## monoclinic Be4 Br1 F6 I1 (Cm, no. 8)
PBE results
density: 2.64 g/cm³
energy above competing phases: 29 meV/atom
cohesive energy: 4.66 eV/atom

## rhombohedral F6 Hf1 Zn1 (R-3, no. 148)
r2SCAN results
density: 5.13 g/cm³
energy above competing phases: 10 meV/atom
cohesive energy: 5.15 eV/atom

## tetragonal Ba1 Cu1 F1 Sb1 (P4/nmm, no. 129)
r²SCAN+rVV10 results
density: 6.33 g/cm³
cohesive energy: 4.41 eV/atom
states at Fermi level: 0.32 per eV per atom

## tetragonal Cu2 Zr3 (I4/mmm, no. 139)
LDA results
density: 7.67 g/cm³
states at Fermi level: 0.95 per eV per atom

## orthorhombic Mo1 S5 Ti1 (Pmn2_1, no. 31)
rev-vdW-DF2 results
density: 3.85 g/cm³

## orthorhombic Se2 Sn1 Te5 Y2 (Cmcm, no. 63)
r²SCAN+rVV10 results
density: 6.38 g/cm³
energy above competing phases: 40 meV/atom
cohesive energy: 4.04 eV/atom
states at Fermi level: 0.20 per eV per atom

## ScPt2Zn (Fm-3m)
r2SCAN results
density: 13.11 g/cm³
energy above competing phases: 62 meV/atom
cohesive energy: 5.20 eV/atom
states at Fermi level: 0.45 per eV per atom

## CaMgGe (Pnma)
r2SCAN results
density: 3.28 g/cm³
energy above competing phases: -93 meV/atom
cohesive energy: 3.22 eV/atom

## tetragonal C5 Ru6 Th2 (P4/mbm, no. 127)
r2SCAN results
density: 10.84 g/cm³
energy above competing phases: -26 meV/atom
cohesive energy: 7.01 eV/atom
states at Fermi level: 0.51 per eV per atom

## Cs7GaP8O24 (P1)
r²SCAN+rVV10 results
density: 3.81 g/cm³
energy above competing phases: 52 meV/atom
cohesive energy: 5.04 eV/atom

## hexagonal H6 La1 Rh4 (P-6m2, no. 187)
r2SCAN results
density: 8.37 g/cm³
energy above competing phases: 191 meV/atom
cohesive energy: 3.81 eV/atom
states at Fermi level: 0.44 per eV per atom

## AlB2-type hafnium diboride (P6/mmm, no. 191)
r²SCAN+rVV10 results
density: 11.27 g/cm³
energy above competing phases: -276 meV/atom
cohesive energy: 7.53 eV/atom
states at Fermi level: 0.09 per eV per atom
observed: density 11.19 g/cm³ (hexagonal, theoretical density), cohesive energy 494 kcal/mol (derived from the formation enthalpy)